DFT results

| crystal | space group | system | method | remark | E_surf [J m⁻²] |
|---|---|---|---|---|---|
| orthorhombic Zr2Co3Ge4 | Cmce, no. 64 | (001) slab | r²SCAN | - | 1.70 |
| tetragonal La2Cu2Sn | P4/mbm, no. 127 | (201) slab | r²SCAN | - | 0.85 |
| cubic perovskite RbPaO3 | - | (100) slab | r2SCAN+rVV10 | may be polar | 1.53 |
| hexagonal Zr5ZnSb3 | P6_3/mcm, no. 193 | (11-22) slab | r²SCAN | - | 1.47 |